Al2PAs (space group P3m1)
functional: PBEsol
electron band mass: 0.32 mₑ

HfSi7C8 (space group P3m1)
functional: PBEsol
electron band mass: 1.18 mₑ

Hf2ZrTiO8 (space group P2)
functional: PBE+U
electron band mass: 0.91 mₑ

Hf3GeO8 (space group Amm2)
functional: PBEsol
electron band mass: 0.60 mₑ

Al2CS (space group P3m1), -1.6% biaxial strain in the (11-20) plane
functional: PBEsol+D3
remark: doubtful: the k-points may have missed a band edge, or a crossing of bands
electron band mass: 0.36 mₑ

LuInTa2O8 (space group P2), -1.5% biaxial strain in the (001) plane
functional: PBEsol
electron band mass: 2.06 mₑ

In8TeSeS6 (space group Cm), -1.5% biaxial strain in the (010) plane, other dimensions held
functional: PBE
remark: doubtful: the result may have an error that comes from the set-up or the analysis
electron band mass: 0.34 mₑ

InSc2AlN4 (space group P-4m2), +0.75% biaxial strain in the (001) plane
functional: LDA
electron band mass: 0.34 mₑ

LiLa2TaO6 (space group P21/c), +2% biaxial strain in the (001) plane
functional: PBE
electron band mass: 2.16 mₑ

Y2Ga5N7 (space group R-3m)
functional: LDA
electron band mass: 0.26 mₑ

ordered SnS0.25Se0.75 (space group Pm), +1% uniaxial strain along [001]
functional: rev-vdW-DF2
electron band mass: 0.16 mₑ

La2ZnTiO6 (space group R-3), -3% biaxial strain in the (0001) plane, other dimensions held
functional: LDA
remark: doubtful
electron band mass: 3.14 mₑ

LiZn2InSe4 (space group I-42m), at 0.5 GPa
functional: LDA
electron band mass: 0.13 mₑ

W3MoO12 (space group I4mm), -0.8% uniaxial strain along [001]
functional: MS2
remark: doubtful
electron band mass: 0.23 mₑ

SrFe2HfO6 (space group R3), +3% biaxial strain in the (0001) plane, other dimensions held
functional: r2SCAN
remark: doubtful
electron band mass: 5.38 mₑ

InGaO3 (space group R32), -2% biaxial strain in the (0001) plane
functional: PBEsol
electron band mass: 0.19 mₑ

YScInN3 (space group P3m1), +3.6% shear strain between [11-20] and [0001]
functional: PBE
remark: doubtful
electron band mass: 0.50 mₑ

19H-SiC (space group P3m1), +0.5% biaxial strain in the (10-10) plane
functional: GFN1-xTB (tight binding)
remark: doubtful
electron band mass: 0.61 mₑ
measured: unstrained SiC (phase not stated): electron mass 0.6 m_e (mean value)

MoCrS4 (space group P-6m2)
functional: PBE+D3(BJ)
remark: doubtful: the gap is so narrow that the bands may be inverted
electron band mass: 1.22 mₑ

MoWS2Se2 (space group P-6m2), +1.5% biaxial strain in the (0001) plane, other dimensions held
functional: LDA
electron band mass: 0.36 mₑ

ordered AlAs0.25Sb0.75 (space group Amm2)
functional: PBEsol
electron band mass: 0.11 mₑ

anatase titanium dioxide (space group I41/amd), -0.5% biaxial strain in the (110) plane
functional: GFN1-xTB (tight binding)
remark: doubtful
electron band mass: 1.03 mₑ
measured: unstrained TiO2 (anatase, I41/amd): electron mass 1 m_e (single crystal)

ordered Ge0.5Si2.5N4 (space group Pm)
functional: GFN1-xTB (tight binding)
electron band mass: 0.88 mₑ

In2ScN3 (space group Cmc21)
functional: PBEsol
electron band mass: 0.36 mₑ

Y2SiWO8 (space group I-4), +1.5% uniaxial strain along [001], other dimensions held
functional: PBEsol
electron band mass: 2.10 mₑ

CaCuV4O12 (space group P-1), +1.5% biaxial strain in the (001) plane, other dimensions held
functional: PBE
remark: doubtful
electron band mass: 8.42 mₑ

α-germanium nitride, +3.6% uniaxial strain along [0001], other dimensions held
functional: PBEsol
electron band mass: 0.23 mₑ

Mg4SnSiO8 (space group F-43m), +3% biaxial strain in the (001) plane
functional: LDA
electron band mass: 0.31 mₑ

InBN2 (space group P3m1)
functional: PBE
electron band mass: 0.19 mₑ

Mo2SSe3 (space group P-6m2), -0.5% biaxial strain in the (0001) plane
functional: GFN1-xTB (tight binding)
remark: doubtful: it relaxed to a cell whose proportions differ from the given one's by over 8%
electron band mass: 1.53 mₑ

cubic strontium hafnate
functional: BLYP
electron band mass: 0.51 mₑ

SnPbO2 (space group Cmc21), +3% biaxial strain in the (001) plane
functional: rev-vdW-DF2
electron band mass: 0.28 mₑ